Simulation summary

Calculations on the initial uptake of HfCl4 after the inhibitor hexafluoroacetylacetone (enol) (100 Pa; a full layer wherever it stays) on bare Cu(111) versus amorphous SiO2 with 4.1 OH per nm² (precursor at 10 Pa) with transition-state theory on rev-vdW-DF2//r2SCAN+rVV10 (no better than guessing on published processes) (remark: this method missed its lab check on sticking probabilities; first steps on ideal surfaces, not a film's selectivity; one patch of a glass that a learned potential made; the limits are for a further step that takes 1 s or no time; the slab has a lower form; this approach missed its lab check on selectivity; uptake on Cu(111) is rough) yield a lower bound on log10 of the ratio of uptake rates, Cu(111) to SiO2, at 150 °C of -8.7, a lower bound on log10 of the ratio of uptake rates, Cu(111) to SiO2, at 250 °C of -9.8, a lower bound on log10 of the ratio of uptake rates, Cu(111) to SiO2, at 350 °C of -10.1, an upper limit of log10(R_Cu(111)/R_SiO2) for uptake at 150 °C of 0.1, an upper limit of log10(R_Cu(111)/R_SiO2) for uptake at 250 °C of 0.4 and an upper limit of log10(R_Cu(111)/R_SiO2) for uptake at 350 °C of 0.9.